Calculated properties

Within r2SCAN+rVV10, Mn₃Br₈ [C2/m] is found to have an atomic volume of 26.9 Å^3/atom.
Within r²SCAN, calcite-type gallium borate [R3̄c] is found to have an effective hole mass mh* along the direction of largest mass of 3.39 m_e, a VB1–VB2 splitting at the VBM of 0.00 eV, a minimum direct CB1–CB2 splitting near the CBM of 2.19 eV and a smallest energy separation to the next band among states near the valence band maximum of 0.00 eV.
Within r²SCAN, DyPt3Ga2 [P63/mmc] is found to have a density of 14.39 g/cc, an energy relative to the most stable decomposition products of -22 meV per atom and a DOS at EF of 0.32 per eV per atom.
Sn₅Ca₂Sb [P4/mmm] was studied in PBEsol, where its formation energy per atom equals -0.45 eV atom⁻¹.
Within PBEsol, from the optical spectrum, Pd₂BaGe₂ [I4/mmm] (wavelength: 633, thickness: 10) is found to have a plasma frequency of the conduction electrons of 4.88 eV.
Within r2SCAN, from the Fermi surface, Cu₂BaSb₂ [I4/mmm] is found to have a mean plasma energy ħω_p of 3.70 eV.
Within PBEsol, BaRh2Al2 [I4/mmm] (wavelength: 633, thickness: 10) is found to have a C* (CIE L*C*h) of 4, a planar-surface αs of 37 %, a visible light transmittance of a film 10 nm thick of 23 %, a hyperbolic bandwidth of 0.00 eV and a 633 nm reflectivity contrast between light polarizations of 4 points.
WTi₃Y₂O₁₂ [P2₁/c] was studied in HSE06, where its calculated band gap Eg equals 4.27 eV.
Within r²SCAN, NiZr₃O [Cmcm] is found to have a r2SCAN electron-phonon resistivity at room temperature in the lowest-resistivity direction of 50.33 μΩ-cm.
BiGaCs₂H₂ [Imm2] was studied in r2SCAN+rVV10 with independent particles and r2SCAN+rVV10's gap, at long wavelengths, where its Δn(ω→0) in the IPA equals 0.609 and its n(0) (IPA) equals 2.63.
Al₄Ru₃Li [Pmmm] was studied in r²SCAN, where its atomic volume equals 13.4 Å^3/atom.
SnICl [Pnma] was studied in r2SCAN+rVV10, where its density equals 5.12 g/cc, its energy relative to the most stable decomposition products equals 21 meV per atom and its atomization energy per atom equals 2.94 eV atom⁻¹.
GaCd₄Pd₃ [I4/mcm] was studied in a learned potential, Reuss's bound at 300 K, on a structure that the potential relaxed and DFT didn't, where its KR (300 K, MLIP) equals 100.4 GPa.
Within HSE06, Sn₄Se₃I₂ [P3̄m1] is found to have a calculated Eg^dir of 0.39 eV.
Sn₃TiLa [P6₃/mmc] was studied in r²SCAN, where its formation energy per atom equals -0.59 eV atom⁻¹.
Zn₃Pt₄Ge₃Si₂ [P4̄3m] was studied in r²SCAN, where its planar-surface αs equals 29 %, its −ε′/ε″ (633 nm) equals 1.33, its reflectance at 633 nm equals 73 %, its visible light transmittance of a film 10 nm thick equals 45 % and its 633 nm reflectivity contrast between light polarizations equals 0 points.